Calculated properties

Compound; Symmetry; Case; Method; Remark; Result
α-germanium(IV) nitride; -; biaxially strained by +2.4% in the (11-20) plane; PET-OMat-S (machine-learned potential); -; "ΔE vs. the undeformed cell 14.55 meV per atom; mean biaxial stress (tension positive) 7.486 GPa"
zinc-blende HgSe; F-43m; -3% biaxial strain in the (111) plane; DFT (r2SCAN); -; "ΔE vs. the undeformed cell 13.49 meV per atom; mean biaxial stress (tension positive) -2.395 GPa"
β-cristobalite-type germanium oxide; I-42d, no. 122; uniaxial [001] strain of +2.4%; DFT (r2SCAN); -; "ΔE vs. the undeformed cell 0.879 meV per atom; axial stress under uniaxial loading (tensile positive) 0.749 GPa"
NiTi2; I4/mmm, no. 139; biaxially strained by +1.2% in the (001) plane; PET-OMAD-S (machine-learned potential); -; "ΔE vs. the undeformed cell 2.018 meV per atom; mean biaxial stress (tension positive) 2.001 GPa"
silver aluminum diselenide (AgAlSe2); P3m1, no. 156; uniaxial [1-100] strain of -0.75%; revTPSS; -; "ΔE vs. the undeformed cell 0.302 meV per atom; axial stress under uniaxial loading (tensile positive) -0.611 GPa"
Sr4Sb2O; I4mm, no. 107; under biaxial strain of +2.4% in the (001) plane, other dimensions fixed; TM; doubtful; "ΔE vs. the undeformed cell 11.63 meV per atom; mean biaxial stress (tension positive) 2.458 GPa"
4H-elemental silver; P6_3/mmc, no. 194; uniaxial [11-20] strain of -1.2%; DFT (LDA); doubtful; ΔE vs. the undeformed cell 0.675 meV per atom
Ag2RuSc3; P4/mmm, no. 123; uniaxial [001] strain of +2%; PET-OMat-S (machine-learned potential); -; "ΔE vs. the undeformed cell 1.666 meV per atom; axial stress under uniaxial loading (tensile positive) 1.355 GPa"
Sr4SbTe2Cl; I4/mmm, no. 139; biaxially strained by -2.4% in the (100) plane; DFT-PBEsol; -; "ΔE vs. the undeformed cell 11.24 meV per atom; mean biaxial stress (tension positive) -2.315 GPa"
BiMgRb; P4/nmm, no. 129; biaxially strained by -2.25% in the (110) plane; DFT-PBEsol; -; "ΔE vs. the undeformed cell 5.412 meV per atom; mean biaxial stress (tension positive) -1.144 GPa"
GaIn4As5; Imm2, no. 44; -3% strain along [100], no Poisson relaxation; DFT-PBEsol; -; "ΔE vs. the undeformed cell 8.042 meV per atom; axial stress under uniaxial loading (tensile positive) -3.253 GPa"
orthorhombic silicon(IV) sulfide; Ibam, no. 72; -2.25% strain along [010], no Poisson relaxation; rev-vdW-DF2; -; "ΔE vs. the undeformed cell 0.886 meV per atom; axial stress under uniaxial loading (tensile positive) -0.365 GPa"
Zn2AgAu2Ca; P-3m1, no. 164; biaxially strained by -1% in the (0001) plane; r²SCAN+SOC; doubtful; ΔE vs. the undeformed cell 2.180 meV per atom
AlGaBAs3; P3m1, no. 156; biaxially strained by -1.5% in the (0001) plane; SevenNet-0 (machine-learned potential); -; "ΔE vs. the undeformed cell 3.712 meV per atom; mean biaxial stress (tension positive) -1.998 GPa"
delafossite CuAlO2; R-3m; +1.6% uniaxial strain along [11-20], other dimensions held; AM05; -; "ΔE vs. the undeformed cell 2.370 meV per atom; axial stress under uniaxial loading (tensile positive) 4.694 GPa"
half-Heusler PtTiGe; F-43m, no. 216; biaxially strained by +3% in the (110) plane; DFT (r2SCAN); -; "ΔE vs. the undeformed cell 25.98 meV per atom; mean biaxial stress (tension positive) 7.552 GPa"